First-principles data

| compound | symmetry | case | theory | remark | result |
|---|---|---|---|---|---|
| Ag2Nb2SeS5 | Cm | - | WC | doubtful: it includes the strain energy of another functional's geometry | E_f -0.76 eV/atom |
| orthorhombic Ni₂Co₃Cu | Amm2, no. 38 | - | HSE | - | computed band gap 0.00 eV |
| monoclinic ordered Mg₀.₅Hg₀.₅Se | Cm, no. 8 | - | HSE | - | computed band gap 1.12 eV |
| rhombohedral Ti₃Si₄C₇ | R3m, no. 160 | +2.4% equibiaxial strain in (0001) | SevenNet-l3i5+D3(BJ) (machine-learned potential) | - | ΔE vs. the undeformed cell 13.36 meV/atom; avg. in-plane stress (+ = tension) 7.684 GPa |
| beta-oxygen | - | - | r2SCAN+D3(BJ) | doubtful: the pseudopotential, basis or grid may have caused an error | computed band gap 2.28 eV |
| monoclinic Al₂Ga₃N₃P₂ | Cm, no. 8 | - | HSE | - | computed band gap 1.07 eV |
| monoclinic PbCu₄SiS₄Se₂ | Cm, no. 8 | -3.6% equibiaxial strain in (001) | r²SCAN | - | D(E) averaged from about 0.4 eV below to about 0.4 eV above E_F 0.323 states/eV per atom; ΔE vs. the undeformed cell 19.09 meV/atom; avg. in-plane stress (+ = tension) -4.211 GPa |
| monoclinic Ni₃Pd₃Fe₂ | Pm, no. 6 | +1.5% biaxial strain in (001), no Poisson relaxation | GGA-PBEsol | - | net spin moment 1.06 Bohr magnetons per atom |